GFN1-xTB (tight binding) gives Be1 Cu2 I4 in I-42m a volume of 30.5 A^3/atom.

DFT-PBEsol gives Ca1 F6 Mo1 in R-3m (on the lattice of SrMoF6) a density of electronic states g(E) within roughly 0.2 eV on either side of the Fermi level of 0.950 states/eV per atom, a spin polarisation of the electronic states near the Fermi level of 100 % and a maximum local spin moment of 1.056 μ_B.